Simulation summary

Compound & System & Theory & Remark & Result \\
\hline
V_N near the Si$_{3}$N$_{4}$/Al$_{0.25}$Ga$_{0.75}$N interface on the polar faces of Al$_{0.25}$Ga$_{0.75}$N & interface 2 between Al$_{0.25}$Ga$_{0.75}$N (N face, (000-1)) and amorphous Si$_{3}$N$_{4}$, 3.7 Å into the Si$_{3}$N$_{4}$, 3 Si nearest neighbours & HISS & one site in one model; a metastable level in HSE06; the glass itself may hold the carrier; the same calculation in HSE06 missed its lab check & +2/+1 CTL relative to the Al$_{0.25}$Ga$_{0.75}$N VBM 0.78 eV \\
an O vacancy near the interface of Al2O3 on Al0.25Ga0.75N(0001) & 1.1 Å into the amorphous Al2O3 from interface 2, the N face, (000-1), of Al0.25Ga0.75N against Al2O3 & HSE06 & one site in one model; a metastable level; the defect moves or rebonds away from this site; this method missed its lab check & +1/0 CTL relative to the Al$_{0.25}$Ga$_{0.75}$N VBM 1.52 eV \\
Ga dangling bond (backed by three N) with Si in place of the Ga near the interface of SiO2 on the polar faces of Al0.25Ga0.75N & in Al$_{0.25}$Ga$_{0.75}$N, 0.6 Å from the metal-polar Al$_{0.25}$Ga$_{0.75}$N(0001)/SiO$_{2}$ interface (no. 1) & HISS & one site in one model; the defect moves or rebonds away from this site; the same calculation in HSE06 missed its lab check & 0/-2 CTL relative to the Al$_{0.25}$Ga$_{0.75}$N VBM 4.57 eV \\